Calculated properties

Fe3Al8 (C2/c), (10-1) facet by r2SCAN+rVV10 → surface energy γ 1.76 J m⁻²
Ca2TaMoO6 (P2_1/c), (010) facet by r2SCAN+U → surface energy γ 1.58 J m⁻²
HfZr7 (Immm), (032) surface by r2SCAN → surface energy γ 2.06 J m⁻²
calcium pyroniobate (Ca2Nb2O7) (P-31m), (10-11) facet by r2SCAN → surface energy γ 0.60 J m⁻²
DySbTe3 (R3m), (0001) facet by r2SCAN+rVV10 (remark: may be polar) → surface energy γ 0.24 J m⁻²
KBaCu2Te4 (I4mm), (100) facet by r2SCAN+rVV10 → surface energy γ 0.50 J m⁻²
TlSn2Se3 (P-3m1), (10-11) facet by r2SCAN+rVV10 → surface energy γ 0.37 J m⁻²
Bi2AsSe (R-3m), (10-17) facet by r2SCAN+rVV10 (remark: perhaps lowered by a distortion) → surface energy γ 0.32 J m⁻²
Mn4Fe2Ga3 (P-3m1), (01-12) facet by r2SCAN → surface energy γ 1.49 J m⁻²
Fe5GeB2 (I4/mcm), (102) facet by r2SCAN+rVV10 → surface energy γ 2.39 J m⁻²
NiRh2 (Immm), (011) facet by r2SCAN → surface energy γ 2.41 J m⁻²
LiBi4Nb3O14 (C2/c), (112) surface by r2SCAN+rVV10 → surface energy γ 0.90 J m⁻²
CaMg3GeN4 (Cm), (201) facet by r2SCAN (remark: may be polar) → surface energy γ 1.47 J m⁻²
NaPt3Ga2 (P6/mmm), (20-21) surface by r2SCAN → surface energy γ 1.17 J m⁻²
Co5Ga6 (Immm), (123) facet by r2SCAN → surface energy γ 1.54 J m⁻²
beta-trisilicon tetranitride, (10-10) facet by r2SCAN+rVV10 (remark: may be polar) → surface energy γ 2.82 J m⁻²; vs experiment: Si3N4 (phase not stated): mean surface energy 1.8 J/m² (powder, clean, not oxidised)